Computed values

Calculations on CsCuCdS2 (space group Cmme) with r2SCAN+rVV10 yield a nearest neighbours (Cu–S) of 2.14 Å, a nearest neighbours (Cd–S) of 2.58 Å and a nearest neighbours (Cs–S) of 3.51 Å.

Calculations on MnCo2ZnC (space group P4/mmm) with r2SCAN yield a nearest neighbours (Co–C) of 1.88 Å, a nearest neighbours (Mn–C) of 1.96 Å and a nearest neighbours (Mn–Zn) of 2.66 Å.

Calculations on Ni3Sb2S2 (space group C2/m) with r2SCAN yield a nearest neighbours (Ni–S) of 2.18 Å and a nearest neighbours (Ni–Sb) of 2.57 Å.

With r2SCAN, we obtain for SrCuSi2 (space group P21/m) a nearest neighbours (Si–Si) of 2.39 Å, a nearest neighbours (Cu–Si) of 2.44 Å and a nearest neighbours (Sr–Cu) of 3.15 Å.

With r2SCAN+rVV10, we obtain for TeSe (space group Fm-3m) a nearest neighbours (Te–Se) of 2.99 Å.

Calculations on La3NTe3 (space group C2/m) with r2SCAN+rVV10 yield a nearest neighbours (La–N) of 2.30 Å and a nearest neighbours (La–Te) of 3.17 Å.

With r2SCAN, we obtain for MgPt2 (space group I41/amd) a nearest neighbours (Mg–Pt) of 2.70 Å and a nearest neighbours (Pt–Pt) of 2.77 Å.

Calculations on Ag25Bi3O18 (space group P-3) with r2SCAN yield a nearest neighbours (Ag–O) of 2.08 Å and a nearest neighbours (Bi–O) of 2.15 Å.